sinoite (disilicon dinitride oxide), complex of F substituting for O and a vacant Si site, charge -1, spin 1, about C1 symmetry, nucleus: N with 2 Si at 1.69 to 1.71 Å, 3.04 Å from the atom with the most spin by HSE06 hybrid DFT => smallest-magnitude principal value of the ¹⁴N hyperfine tensor 2.47 MHz, ¹⁴N principal hyperfine coupling constant (middle by magnitude) 4.08 MHz, largest-magnitude principal value of the ¹⁴N hyperfine tensor 56.2 MHz, part of the ¹⁴N hyperfine constant a_iso due to core-electron spin polarization -17.9 MHz
monoclinic hafnium(IV) oxide in #14, complex of C substituting for O and N substituting for O, charge +2, spin 1/2, on the O site with 3 Hf at a mean 2.08 Å and the O site with 3 Hf at a mean 2.08 Å, about C1 symmetry, nucleus: N with 1 C at 1.24 Å and 3 Hf at 2.25 to 2.63 Å, part of the defect, 1.24 Å from the atom with the most spin by HSE06 hybrid DFT => smallest-magnitude principal value of the ¹⁴N hyperfine tensor -9.46 MHz, ¹⁴N principal hyperfine coupling constant (middle by magnitude) -11.2 MHz, largest-magnitude principal value of the ¹⁴N hyperfine tensor 22.3 MHz, part of the ¹⁴N hyperfine constant a_iso due to core-electron spin polarization -9.59 MHz